Calculated properties

| Compound | Space group | Method | Result |
|---|---|---|---|
| CFeMgSc2 | P4/mmm | DFT (r2SCAN) | average atomic basin volume of scandium from Bader analysis 12.6 Å3; average atomic basin volume of magnesium from Bader analysis 12.3 Å3; average atomic basin volume of iron from Bader analysis 23.6 Å3; average atomic basin volume of carbon from Bader analysis 14.7 Å3 |
| AgZn2 | Cm | DFT (r2SCAN) | interband imaginary permittivity ε″ at 3 eV 12; interband imaginary permittivity ε″ at 5 eV 2.9 |
| Cs2NpPd2Se4 | C2/m | hybrid DFT (HSE06) | calculated band gap 0.00 eV |
| C4H14MoN2S4 | P-1 | r²SCAN+rVV10 shifted to the HSE06 gap | refractive index extrapolated to infinite wavelength 2.08; electronic part of the relative permittivity (ε_el) 4.31; refractive index at 589 nm 2.25; long-wavelength birefringence 0.060; birefringence value (Δn) at λ = 589 nm 0.093; Abbe value 5.7 |